Calculated properties

tetragonal Be2CuGaTe4 (I-42m); r²SCAN; conduction-band effective mass: 0.34 m_e
Cd2MgSTe2 (P3m1); GGA-PBEsol; conduction-band effective mass: 0.11 m_e
rhombohedral MgGeS3 (R-3); GGA-PBEsol; conduction-band effective mass: 0.47 m_e
rhombohedral ZnAl2TiO6 (R3); r²SCAN (remark: doubtful); conduction-band effective mass: 3.26 m_e
monoclinic HgTl2PbBr4 (C2/m); PBEsol+D3(BJ); conduction-band effective mass: 0.32 m_e
orthorhombic LaScSe2O2 (Aea2); HSE06; conduction-band effective mass: 0.42 m_e
Rb2CdO2 (I4/mmm); TM; conduction-band effective mass: 0.66 m_e
Cs3KH4 (Cmmm); r²SCAN; conduction-band effective mass: 0.50 m_e
triclinic Y3CuO6 (P-1); BLYP; conduction-band effective mass: 2.02 m_e
orthorhombic BaCu2HfTe4 (I222); r²SCAN; conduction-band effective mass: 0.50 m_e
orthorhombic LaScInN3 (Imm2); mBEEF; conduction-band effective mass: 0.27 m_e
GaSb2BP4 (Pm); WC; conduction-band effective mass: 0.32 m_e
Ba2MgTeO6 (Fm-3m); GGA-PBEsol; conduction-band effective mass: 0.34 m_e
tetragonal aluminum thiophosphate (I-4); TASK; conduction-band effective mass: 0.88 m_e
tetragonal RbKMgCl4 (I4mm); r²SCAN; conduction-band effective mass: 0.42 m_e
GaAlB2As4 (Amm2); vdW-DF2; conduction-band effective mass: 0.06 m_e
Ca2MgAsSb (Cmc21); r²SCAN; conduction-band effective mass: 0.34 m_e
rhombohedral lithium thioindate (R3m); GGA-PBEsol; conduction-band effective mass: 0.18 m_e
GdSiO (C2/m); r²SCAN (remark: doubtful); conduction-band effective mass: 0.32 m_e
LiCaP (P-6m2); r²SCAN; conduction-band effective mass: 0.66 m_e
VInSbF6 (P3); rVV10; conduction-band effective mass: 0.86 m_e
orthorhombic Cs2KNaOAt2 (Immm); r²SCAN+rVV10; conduction-band effective mass: 0.30 m_e
tetragonal ZnTl2SiP4 (I-42m); rev-vdW-DF2; conduction-band effective mass: 0.04 m_e
Ga4PAs2Sb (P-4m2); r²SCAN; conduction-band effective mass: 0.06 m_e